Calculated properties

K₄Na₂TeO₆ (P2₁/c, no. 14) by r²SCAN => RMS atomic displacement (Te, a axis, 298 K) 0.072 Å, rms displacement of Te along the b axis at 298 K 0.077 Å, rms vibrational amplitude of tellurium in the c direction at 298 K 0.069 Å, RMS atomic displacement (O, a axis, 298 K) 0.104 Å, rms displacement of O along the b axis at 298 K 0.109 Å, rms vibrational amplitude of oxygen in the c direction at 298 K 0.099 Å
BaMnP2O7 (P21/c) by r²SCAN+U => RMS atomic displacement (P, a axis, 298 K) 0.080 Å, rms displacement of P along the b axis at 298 K 0.077 Å, rms vibrational amplitude of phosphorus in the c direction at 298 K 0.084 Å, RMS atomic displacement (O, a axis, 298 K) 0.113 Å, rms displacement of O along the b axis at 298 K 0.103 Å, rms vibrational amplitude of oxygen in the c direction at 298 K 0.118 Å
SrCuScS₃ (Cmcm, no. 63) by r²SCAN => RMS atomic displacement (Sc, a axis, 298 K) 0.082 Å, rms displacement of Sc along the b axis at 298 K 0.093 Å, rms vibrational amplitude of scandium in the c direction at 298 K 0.083 Å, RMS atomic displacement (S, a axis, 298 K) 0.083 Å, rms displacement of S along the b axis at 298 K 0.088 Å, rms vibrational amplitude of sulfur in the c direction at 298 K 0.088 Å
CsDyZnSe₃ (Cmcm, no. 63) by r²SCAN+rVV10 => RMS atomic displacement (Cs, a axis, 298 K) 0.132 Å, rms displacement of Cs along the b axis at 298 K 0.127 Å, rms vibrational amplitude of cesium in the c direction at 298 K 0.178 Å, RMS atomic displacement (Dy, a axis, 298 K) 0.088 Å, rms displacement of Dy along the b axis at 298 K 0.119 Å, rms vibrational amplitude of dysprosium in the c direction at 298 K 0.091 Å